According to RPBE on r²SCAN geometries, dissolved Mn in TaN in P-6m2 (rich limits set by the pure elements or spontaneous vacancies, ignoring other compounds) (remark: the same calculation in r2SCAN missed its lab check) has an equilibrium E_a for N-vacancy-assisted diffusion from the ground-state site, Ta-rich of 8.38 eV and an equilibrium activation energy Q for diffusion via N vacancies in the N-rich limit, measured from its lowest-energy site of 14.05 eV.